Simulation summary

Q: What does DFT-r2SCAN give for a Lu<sub>3</sub>Fe<sub>7</sub>Co<sub>2</sub>(11-26) slab (R-3m)?
A: The surface energy is 1.94 J/m2.

Task: estimate the DFT-r2SCAN result for a FeCo<sub>4</sub>Ga(001) slab (C2/m).
Answer: surface energy 2.19 J/m2

Task: estimate the DFT-r2SCAN result for a KLiS(11-24) slab (P6<sub>3</sub>/mmc).
Answer: surface energy 0.48 J/m2

Q: What does DFT-r2SCAN give for the (110) surface of pyrochlore La2Hf2O7 (Fd-3m)?
A: The surface energy is 1.42 J/m2.

Q: What does DFT-r2SCAN give for a TiVGaN(10-13) slab (P6<sub>3</sub>mc)?
A: The surface energy is 2.06 J/m2.

Task: estimate the DFT-r2SCAN result for the (11-20) surface of Lu6PtBi2 (P-62m).
Answer: surface energy 0.97 J/m2

Q: What does r²SCAN+rVV10 give for the (110) surface of SrYGa3O7 (Cmm2)?
A: The surface energy is 1.63 J/m2.

Q: What does DFT-r2SCAN give for the (001) surface of La4Zn2O (I4/mmm)?
A: The surface energy is 0.76 J/m2.

Task: estimate the DFT-r2SCAN result for a Sc<sub>2</sub>TiO<sub>5</sub>(110) slab (Cmcm).
Answer: surface energy 0.88 J/m2

Task: estimate the r²SCAN+rVV10 result for a Mg<sub>7</sub>Au<sub>2</sub>In(105) slab (I4/mmm).
Answer: surface energy 0.97 J/m2

Q: What does DFT-r2SCAN give for a Pt<sub>8</sub>Si<sub>2</sub>B(111) slab (C2/m)?
A: The surface energy is 1.67 J/m2.

Q: What does DFT-r2SCAN give for the (301) surface of BaZnSb2 (Pnma)?
A: The surface energy is 0.44 J/m2.

Task: estimate the DFT-r2SCAN result for a Ti<sub>5</sub>Ru(111) slab (C2/m).
Answer: surface energy 2.23 J/m2

Task: estimate the DFT-r2SCAN result for a Hf<sub>4</sub>NbN<sub>5</sub>(001) slab (I4/m).
Answer: surface energy 1.58 J/m2

Q: What does DFT-r2SCAN give for the (20-21) Zr2TlN MAX phase surface?
A: The surface energy is 1.48 J/m2.

Q: What does DFT-r2SCAN give for a Cu<sub>6</sub>TaNbTe<sub>8</sub>(102) slab (P-4m2) (remark: perhaps lowered by a distortion)?
A: The surface energy is 0.52 J/m2.

Task: estimate the DFT-PBEsol result for a Sc<sub>2</sub>ZrN<sub>3</sub>(010) slab (Immm).
Answer: surface energy 1.48 J/m2

Task: estimate the DFT-r2SCAN result for an YAu(010) slab (Cmcm).
Answer: surface energy 1.05 J/m2

Q: What does r²SCAN+rVV10 give for a Sc<sub>2</sub>CI<sub>2</sub>(01-18) slab (R-3m)?
A: The surface energy is 0.28 J/m2.

Q: What does DFT-r2SCAN give for a KCuMnSe<sub>3</sub>(110) slab (P2<sub>1</sub>/m)?
A: The surface energy is 0.32 J/m2.

Q: What does DFT-r2SCAN give for an Y<sub>8</sub>TiN<sub>6</sub>(2-1-19) slab (R-3)?
A: The surface energy is 1.10 J/m2.

Q: What does DFT-r2SCAN give for a Fe<sub>3</sub>Co<sub>3</sub>Si<sub>2</sub>(11-20) slab (R3m)?
A: The surface energy is 2.42 J/m2.

Q: What does r²SCAN+rVV10 give for a SrAl<sub>2</sub>Sb<sub>2</sub>O<sub>7</sub>(10-11) slab (R32)?
A: The surface energy is 1.04 J/m2.

Q: What does r²SCAN+rVV10 give for a CuIn<sub>5</sub>Te<sub>8</sub>(111) slab (P-4) (remark: may be polar)?
A: The surface energy is 0.51 J/m2.